Calculated properties

formula  system  method  computed E$_g$ (direct) [eV]
LiInSi$_2$O$_6$ pyroxene  (001) facet, 10.1 Å slab  HSE12  3.901